Task: estimate the GGA-PBEsol result for Y5Se2S5 (C2/m, #12).
Answer: enthalpy of formation -2.1 eV/atom

Q: What does r2SCAN+rVV10 give for Ca5B3N6 (Im-3m, #229)?
A: The enthalpy of formation is -1.3 eV/atom.